{"formula": "tetragonal NiAg₃", "sg": "I4/mmm", "xc": "DFT (r2SCAN)", "basal-plane ρλ [10⁻¹⁶ Ω m²]": 11.10, "c-axis resistivity scaling figure of merit (ρ0λ) [10⁻¹⁶ Ω m²]": 9.886}
{"formula": "orthorhombic Ca₃PbSe₄", "sg": "Pmmm", "xc": "r²SCAN+SOC", "formation energy [eV atom⁻¹]": -1.9}
{"formula": "hexagonal SiC", "sg": "P6̄m2", "case": "uniaxial [112̄0] strain of +1%", "xc": "ωB97X", "calculated electronic band gap [eV]": 7.1, "experiment": "unstrained SiC (2H, P63mc): band gap = 3.33 eV (indirect)"}
{"formula": "Heusler TaRu₂Al", "xc": "WC", "formation energy [eV atom⁻¹]": -0.7}
{"formula": "cubic NaLuRuH₆", "sg": "F4̄3m", "case": "[110]–[001] shear strain: +4.5%", "xc": "DFT (r2SCAN)", "min. optical phonon freq. at Γ (imag. as negative) [cm⁻¹]": 126.9, "mean clamped-ion dielectric constant": 4.983, "static refractive index n(0) averaged over directions": 2.232}
{"formula": "Zn5S2Te3", "sg": "Imm2", "xc": "DFT (PBEsol)", "remark": "doubtful", "εs": 11}
{"formula": "monoclinic K₂GaBiO₄", "sg": "P2/m", "xc": "r²SCAN+rVV10", "formation energy [eV atom⁻¹]": -1.6}
{"formula": "orthorhombic Al₄NAs₃", "sg": "Amm2", "case": "+1% isotropic strain within the (010) plane", "xc": "GFN1-xTB (tight binding)", "remark": "doubtful: it relaxed to a cell whose proportions differ from the given one's by over 8%; without LO-TO splitting", "maximum zone-center phonon frequency (no LO-TO splitting) [cm⁻¹]": 463}
{"formula": "tetragonal Rb₂CdGeSe₄", "sg": "I4̄2m", "xc": "optB88-vdW", "calculated electronic band gap [eV]": 1.5}
{"formula": "monoclinic Sr₅CdO₆", "sg": "C2/m", "xc": "MACE-MPA-0 (machine-learned potential)", "cell volume per atom [Å3/atom]": 17}
{"formula": "BeCd3Se2Te2", "sg": "Pmm2", "xc": "TM", "formation energy [eV atom⁻¹]": -0.4}
{"formula": "LaPdAs", "sg": "I41md", "xc": "rev-vdW-DF2", "formation energy [eV atom⁻¹]": -1.2}
{"formula": "Ti2WAl3", "sg": "R-3m", "xc": "hybrid DFT (HSE06)", "remark": "without LO-TO splitting", "maximum zone-center phonon frequency (no LO-TO splitting) [cm⁻¹]": 559}
{"formula": "CsKS2", "sg": "Imm2", "xc": "hybrid DFT (HSE06)", "calculated electronic band gap [eV]": 2.8}
{"formula": "rhombohedral CrNiF₆", "sg": "R3̄", "xc": "DFT (r2SCAN)", "cell parameter a [Å]": 4.900, "unit cell dimension c [Å]": 13.16, "crystallographic density Dx [g/cm³]": 4.089, "mean NN distance [Å]": 1.851}
{"formula": "hexagonal BaTlSe₆I", "sg": "P6̄m2", "xc": "hybrid DFT (HSE06)", "cell volume per atom [Å3/atom]": 37}
{"formula": "orthorhombic BaSeBr", "sg": "Immm", "xc": "DFT (PBEsol)", "compression modulus [GPa]": 24}
{"formula": "rhombohedral ZrTi₂VN₄", "sg": "R3m", "xc": "SOGGA", "electronic density of states near the Fermi level (within about 0.2 eV) [states/eV per atom]": 0.501}
{"formula": "monoclinic Zn₅S₂SeTe₂", "sg": "Cm", "xc": "DFT (PBEsol)", "remark": "doubtful", "mean clamped-ion dielectric constant": 7.736, "static refractive index n(0) averaged over directions": 2.781}
{"formula": "2H-VSe₂", "xc": "HSE03", "maximum local spin moment [μ_B]": 1.249}
{"formula": "cubic ScZrRh₂", "sg": "Fm3̄m", "xc": "rev-vdW-DF2", "min. optical phonon freq. at Γ (imag. as negative) [cm⁻¹]": 123.6}
{"formula": "Gd3CuO6", "sg": "P-1", "xc": "DFT (r2SCAN)", "remark": "without LO-TO splitting", "maximum zone-center phonon frequency (no LO-TO splitting) [cm⁻¹]": 633}
{"formula": "Cd2ZnSeTe2", "sg": "I-4m2", "xc": "DFT (LDA)", "min. optical phonon freq. at Γ (imag. as negative) [cm⁻¹]": 40.51}
{"formula": "orthorhombic Na₂GeCl₄", "sg": "Cmmm", "xc": "DFT (r2SCAN)", "formation energy [eV atom⁻¹]": -1.6}